DFT results

an O vacancy with added Cl near the interface of amorphous Al2O3 on amorphous SiO2 (0.6 Å into the amorphous Al2O3 from interface 1) was studied in HSE06 (remark: one site in one model; includes a wider rearrangement of the stack; its depth differs with its charge; this method missed its lab check), where its (+1/-1) charge transition level above the VBM of amorphous Al2O3 equals 3.99 eV.